Calculated properties

Formula & Symmetry & Case & Method & Remark & Ionization energy [eV] & measured \\
\hline
SrHI & P4/nmm & sheet, 2 layers & rVV10 & - & 6.41 & - \\
BiRhO3 & Pnma & (001) surface, 10.6 Å film & HSE06 hybrid DFT & doubtful: the cells may differ in a second way, such as a distortion that only some of them made, so their differences needn't come from the stated change & 5.44 & - \\
O$_5$S$_2$Ti$_2$Y$_2$ (1 0 1) surface & I4/mmm & film thickness 7.4 Å & EV93 & - & 4.65 & - \\
PtS2Cl2 & C2/m & sheet, 1 layer & DFT-LDA & - & 6.87 & - \\
Cd3ZnS2Se2 & Amm2 & (010) surface, 5.3 Å film & TASK & - & 5.00 & - \\
Pt2S3Se & - & sheet & WC & - & 6.05 & - \\
CaGeSr (1 1 0) surface & F$\bar{4}$3m & film thickness 10.4 Å & DFT (PBEsol) & - & 3.09 & - \\
Al$_2$AsP (11$\bar{2}$0) surface & R$\bar{3}$m & film thickness 7.2 Å & SCAN+rVV10 & - & 4.91 & - \\
CdCl$_2$OPb (0 1 0) surface & P2$_1$/c & film thickness 6.0 Å & BEEF-vdW & - & 7.35 & - \\
CsI$_5$Rb$_4$ (11$\bar{2}$0) surface & R$\bar{3}$m & film thickness 5.2 Å & DFT (PBEsol) & - & 5.47 & - \\
Hf$_4$Se$_{10}$Zr & C2/m & free-standing 2D crystal, 2-layer stack & r2SCAN meta-GGA & - & 5.85 & - \\
BrCa$_2$N (11$\bar{2}$0) surface & R$\bar{3}$m & film thickness 5.5 Å & DFT-LDA & - & 3.22 & - \\
InSbTe$_2$ (11$\bar{2}$0) surface & R3m & film thickness 10.7 Å & sX-LDA & - & 4.37 & - \\
AuOY (1 0 0) surface & P4/nmm & film thickness 5.7 Å & DFT (PBEsol) & - & 3.63 & - \\
SnTe$_2$ (1 1 0) surface & Pa$\bar{3}$ & film thickness 5.3 Å & HSE06 hybrid DFT & doubtful: this k-mesh is coarse for a metal & 5.13 & - \\
CdO (0001) surface & P6$_3$/mmc & film thickness 11.8 Å & r2SCAN meta-GGA & - & 5.31 & - \\
Li$_2$MgN$_2$Zn (11$\bar{2}$0) surface & R3m & film thickness 8.7 Å & r2SCAN meta-GGA & - & 3.74 & - \\
AgAlO2 & Pna21 & (100) surface, 5.3 Å film & DFT-LDA & - & 5.70 & - \\
O$_2$Sr (1 0 0) surface & Cmcm & film thickness 12.9 Å & r²SCAN+D3(BJ) & - & 4.29 & - \\
SrSiO3 & Pna21 & (010) surface, 16.9 Å film & HLE17 & - & 6.86 & - \\
BMg$_3$N$_3$ (1 1 0) surface & P4/mmm & film thickness 4.4 Å & HISS & - & 5.08 & - \\
stishovite (O$_2$Si) & - & (1 0 0) facet, film thickness 6.3 Å & DFT (PBEsol) & - & 8.74 & O2Si (amorphous): ionisation energy 9.4 eV \\
Cd$_4$HgS$_5$ (0 1 0) surface & Imm2 & film thickness 10.3 Å & DFT (PBEsol) & - & 5.81 & - \\
CdHg$_2$STe$_2$ (1 0 0) surface & Imm2 & film thickness 6.7 Å & HISS+SOC & - & 5.61 & - \\